gas-phase abstraction Pt(CH3)3Cp + Cl → Pt(CH2)(CH3)2Cp + HCl; ωB97X-D3(BJ); length of the reacting C–H bond in the first reactant: 1.10 Å; Mayer bond order of the reacting C-H bond in the first reactant: 0.94; Hirshfeld charge of Pt in the first reactant: 0.49 e; Hirshfeld (stockholder) charge on the carbon atom at the site of reaction in the first reactant: -0.22 e
MoC (P-6m2, no. 187), vacancy-mediated rhenium diffusion, substituting for Mo, as a complex with a vacant Mo site; optB86b-vdW on r²SCAN geometries (remark: the same calculation in r2SCAN missed its lab check; a structure wasn't relaxed in its final electronic state); diffusion activation energy at constant vacancy concentration: 3.27 eV
Ga/Y co-doped zinc-blende AlN (4.17% Ga and 4.17% Y, as fractions of cation sites), zero external stress, random alloy modelled by one Al44Ga2Y2N48 SQS; HSE06 on r²SCAN+rVV10 geometries (remark: not checked against measurements); valence band top measured from that of the wurtzite phase, using anion alignment: -0.04 eV; ΔCBM vs. wurtzite, anion alignment: -0.92 eV
an extra La atom in amorphous CaMgSi2O6, Fermi level at mid-gap; r²SCAN+rVV10 on r²SCAN geometries (remark: not checked against measurements; a learned potential made the glass); minimum-energy charge state q: 3 e